crystal, space group, functional, ΔE_hull [meV/atom], cohesive energy (E_coh) [eV atom⁻¹], density [g cm⁻³], formation enthalpy with spin-orbit coupling [eV atom⁻¹]
NpH3F9, No. 9, r2SCAN+rVV10, 28, 4.06, 3.72, -2.551